Within DFT-r2SCAN, NbMo5 in P-3m1 is found to have a ΔHf of -0.06 eV per atom. zinc-blende CdTe in F-43m was studied in r2SCAN+rVV10, where its density ρ equals 5.75 g cm⁻³, its energy relative to the most stable decomposition products equals -287 meV/atom and its cohesive energy (E_coh) equals 2.43 eV per atom. Measurements on CdTe (F-43m) find a density of 6 g/cm³ (300 K) and a cohesive energy of 2.06 eV per atom (heats of formation).